Calculated properties

HfO₂ (amorphous, surface OH: 6.7 nm⁻²), band of the bend of OH bonded to two Hf (mixed with the Hf-O stretch of OH bonded to two Hf; the 4th highest in wavenumber of 4 such; one mode per cell) at the reacting site after the step O-H* + HfCl4 → O-HfCl3* + HCl, slab model with a cell area of 1.2 nm² by r²SCAN+rVV10 (remark: such values missed their lab check in r2SCAN+rVV10; one small patch, and a learned potential made the glass; the product may have lower forms) => harmonic wavenumber 493 cm-1
Q³ α-cristobalite SiO₂(101) surface (4.9 SiOH nm⁻²), band of the O-H stretch of weakly hydrogen-bonded OH bonded to Hf and Si (one mode per cell) at the reacting site after the step O-HfBr3* + H2S → O-HfBr2(SH)* + HBr (earlier: HfBr4 binds at O-H and loses Br as HBr), slab model with a cell area of 1.6 nm² by r²SCAN+rVV10 (remark: such values missed their lab check in r2SCAN+rVV10; the product may have lower forms; rough for a hydrogen-bonded group) => anharmonic wavenumber (Morse estimate) 3391 cm-1
2H-WSe₂ in #194, W-site vacancy neighboring O substituting for Se (V_W–O_Se), 2H polytype, at the measured lattice, charge -3, Cs symmetry, atom: the defect's O, with 2 W as neighbours by DFT (r2SCAN) => on-site force constant (stiffest axis, with all other atoms held) 20.2 eV/Å², on-site force constant (middle axis, with all other atoms held) 12.4 eV/Å², on-site force constant (softest axis, with all other atoms held) 5.70 eV/Å²
alpha-Al₂O₃ in #167, Tc substituting for Al (Tc_Al), charge +1, spin 3/2, about C3 symmetry, nucleus: O with 3 Al at 1.88 to 2.05 Å and 1 Tc at 2.00 Å, 2.0 Å from the atom with the most spin, mean of 3 alike by hybrid DFT (HSE06) => isotropic ¹⁷O hyperfine coupling a -1.02 MHz, axial ¹⁷O hyperfine coupling b (A∥ = a + 2b) 2.07 MHz, quadrupole coupling eQVzz/h of ¹⁷O 2.79 MHz, field-gradient asymmetry η 0.63, net spin on the atom (in its Voronoi cell) 0.065 electrons, net p spin on the atom (in its PAW sphere) 0.028 electrons